1. InAu4Si (space group No. 2): SG4 (remark: doubtful: it includes the strain energy of another functional's geometry) ΔHf -0.06 eV/atom
2. Rh3Ti5 (space group No. 193), neutral vacancy on the Ti sublattice (V_Ti) (8-fold site), calculated in a cell of 32 atoms: r2SCAN mean outward NN displacement Δr around the defect -0.113 angstrom, max. displacement of host atoms 0.338 angstrom
3. FeAl3Si2 (space group Pbcn), Co substituting for Fe, 1 in 4: SevenNet-0 (machine-learned potential) substitution energy 0.18 eV
4. Rh3W (space group No. 59), (001) facet, thickness t = 4.7 Å: r2SCAN surface energy 2.56 J/m^2
5. Ni2IrGe2Si (space group No. 99): PBEsol elastic stiffness coefficient c33 280.9 GPa, elastic stiffness coefficient c44 55.03 GPa, Poisson's ratio (Voigt–Reuss–Hill average) 0.362, isotropic aggregate VP 4.975 km s⁻¹, polycrystalline transverse sound velocity 2.312 km s⁻¹, Debye characteristic temperature from elastic data 325.1 K
6. PtAgCu2 (space group I4/mmm): PBEsol bulk modulus B0 181 GPa
7. Hf5S3Se7 (space group P3m1): HSE06+D3(BJ) calculated widest DOS gap near the Fermi level EF 1.053 eV, calculated gap between the highest occupied and lowest unoccupied levels 1.053 eV
8. Ga3Au6Sr2 (space group No. 167), Al incorporated on the Ga sublattice (Al_Ga), sublattice concentration 1/12: r2SCAN unit cell dimension a 8.499 angstrom, lattice constant c 21.84 angstrom, doped-site bond distance d_avg, averaged over the 8 nearest neighbours 2.689 angstrom, relative variation of the volume per atom -0.064 %
9. Sn2Ge5 (space group No. 2), neutral vacancy on the Sn sublattice (V_Sn) (next to 3 Ge and 1 Sn), supercell size: 28 atoms, chemical potential limit: Sn-rich: r2SCAN E_form 2.31 eV
10. ordered Hf0.5Ti0.25Zr0.25O2 (space group No. 82): PBEsol volume 10.7 Å^3/atom
11. Sn2PbTe3 (space group No. 71), (100) facet, thickness t = 11.2 Å: LDA (remark: doubtful) work function φ 4.57 eV
12. AgHS (space group No. 39), 2D slab, 1 layer thick: HISS electron effective mass m* 0.40 m_e
13. InGa3AsSb3 (space group Cm): BEEF-vdW average DOS within approximately ±0.2 eV of the Fermi level 0.407 states/eV per atom
14. Al2BaO4 (space group No. 182), As incorporated on the O sublattice (As_O) (5-fold site), sublattice concentration 1/24: r2SCAN+D3(BJ)-ATM net μ_spin per cell 1 Bohr magnetons, largest atomic spin magnetic moment 0.386 Bohr magnetons
15. TiSiO4 (space group No. 65), (010) facet, thickness t = 12.6 Å: LDA+U IP 7.87 eV
16. MgMn2F6 (space group R-3): r2SCAN+rVV10 largest atomic spin magnetic moment 4.355 Bohr magnetons